Calculated properties

Crystal; Space group; Theory; Result
In4PAs3; Pm; r²SCAN; formation energy from the elements -0.4 eV atom⁻¹
RhBa4AsBr2; P2/m; r2SCAN+D3(BJ); effective mass of electrons 0.52 mₑ